At the DFT (r2SCAN) level, an O atom (bonded to 1 In and 2 Ga; 3.66 Å from the defect) at interstitial H (charge -1; as a hydroxyl; nearest metals Zn at 2.4 Å, In at 2.7 Å, Zn at 2.8 Å, In at 2.9 Å and In at 2.9 Å) in underdense amorphous InGaZnO4 of density 5.24 g/cm³ (remark: such values missed their lab check; a learned potential made the glass; it may ionize in a larger cell; metals trap two of the electrons, and in HSE06 such forms are almost never as stable as charge +1) shows a ¹⁷O quadrupolar coupling constant C_Q of 5.91 MHz and a quadrupolar asymmetry parameter ηQ of 0.42.